DFT results

Task: estimate the HSE06 on r2SCAN geometries result for a Zn atom (neighbours O at 1.98, 2.03, 2.08, 2.15 and 2.49 Å; nearest metal Zn at 2.91 Å; 3.92 Å from the defect) at an O vacancy (charge +1; the missing O was bonded to 1 In, 1 Ga and 2 Zn; nearest metals Ga at 1.6 Å, In at 2.1 Å, Zn at 2.2 Å, Zn at 2.9 Å and Zn at 2.9 Å) in amorphous InGaZnO_x (In/Ga/Zn molar ratio 5/1/6) (remark: a learned potential made the glass; it may ionize in a larger cell; this form is never the stable one in HSE06).
Answer: s-channel spin population in the atom's projector augmented-wave sphere 0.003 electrons, p contribution to the atom's net spin in its projector augmented-wave (PAW) sphere 0.003 electrons and d-projected spin population within the atomic PAW sphere 0.002 electrons

Task: estimate the HSE06 on r2SCAN+rVV10 geometries result for planar-constrained hexagonal h-GaN with 16.7% of the cations replaced by Lu (in-plane cell vectors of the wurtzite phase's (0001) plane scaled by +1% biaxial strain, one special quasi-random Ga<sub>40</sub>Lu<sub>8</sub>N<sub>48</sub> cell) (remark: not checked against measurements).
Answer: valence-band maximum (VBM) position vs. that of the WZ film, with energies lined up at the anions 0.57 eV and conduction-band minimum (CBM) position vs. that of the WZ film, with energies lined up at the anions 0.22 eV